* rhombohedral ZrSn(BO3)2 (space group R-3, No. 148): HSE06 hybrid DFT calculated band gap 4.6 eV
* monoclinic Ni2FeO3(OH) (space group Pm, No. 6): r²SCAN+U calculated band gap 1.6 eV
* trigonal Li2VHO2 (space group P-3m1, No. 164): r2SCAN meta-GGA calculated band gap 0.6 eV
* tetragonal BaMg2Sb2 (space group I4/mmm, No. 139): DD-r²SCANH with spin-orbit coupling calculated band gap 1.0 eV
* tetragonal Mg4Ni3O8 (space group I4/mmm, No. 139): r²SCAN+U calculated band gap 1.5 eV
* orthorhombic KNiSe (space group Pnma, No. 62): r2SCAN meta-GGA calculated band gap 0.0 eV
* monoclinic SrB2O4 (space group C2, No. 5): HSE06 hybrid DFT calculated band gap 7.0 eV
* trigonal NaYTeSe (space group P3m1, No. 156): r²SCAN+rVV10 calculated band gap 1.5 eV